First-principles data

BaCaCuBiO5 in P4mm, La substituting for Ca, 1 in 4 / GAM / electronic density of states near the Fermi level (within about 0.4 eV): 0.244 states/eV per atom / net μ_spin per cell: 0.017 μB / maximum site-projected spin moment: 0.001 μB
L12 FePt3 in Pm-3m / r²SCAN (remark: not the ground state) / electronic density of states near the Fermi level (within about 0.4 eV): 0.799 states/eV per atom / spin polarization ratio near the Fermi energy: -32.39 % / maximum site-projected spin moment: 3.584 μB [measured: ordered moment 3.3 μB (Cu3Au type, for Fe, atomically ordered, neutron diffraction)]
Cu₃AgCo₂ in P3m1, No. 156, Ni-on-Cu substitution (Ni(Cu)) (next to 3 Ag and 9 Cu), doped with 8.33% nickel / HISS (remark: doubtful: the cells may be in different spin or electronic states, so their differences needn't come from the stated change) / electronic density of states near the Fermi level (within about 0.4 eV): 0.235 states/eV per atom / spin polarization ratio near the Fermi energy: -12.41 % / net μ_spin per cell: 15.81 μB / maximum site-projected spin moment: 2.283 μB
211 MAX phase AlTa₂C, Au-on-Al substitution (Au(Al)), 1/8 substitution / AM05 / electronic density of states near the Fermi level (within about 0.4 eV): 0.358 states/eV per atom
Nb2W2S5Te3 in P3m1, neutral S-on-Te antisite (site 2 of 3), 36-atom cell / HSE06+D3(BJ) / electronic density of states near the Fermi level (within about 0.4 eV): 0.353 states/eV per atom
Al₅InBa₅ in P6̄m2, No. 187, Cd-on-Al substitution (Cd(Al)) (4-fold site), 1/15 substitution / r²SCAN (remark: doubtful: the cells may differ in a second way, such as a distortion that only some of them made, so their differences needn't come from the stated change) / electronic density of states near the Fermi level (within about 0.4 eV): 0.606 states/eV per atom
ordered Hf₀.₃₇₅Zr₀.₅Ti₀.₁₂₅N in P3m1, No. 156, C-on-N substitution (C(N)) (site 2 of 8), doped with 4.17% carbon / GGA-PBEsol / electronic density of states near the Fermi level (within about 0.4 eV): 0.270 states/eV per atom
CrMoNb₆ in I4/mmm, No. 139, Mn-on-Cr substitution (Mn(Cr)), 1/4 substitution / r²SCAN / electronic density of states near the Fermi level (within about 0.4 eV): 1.061 states/eV per atom